{"compound": "Ba5In4Te4S7", "space_group": "Imm2", "method": "vdW-DF3-opt2", "enthalpy of formation [eV per atom]": -1.4}
{"compound": "Bi12GeO20", "space_group": "I23", "method": "optB88-vdW", "enthalpy of formation [eV per atom]": -1.4}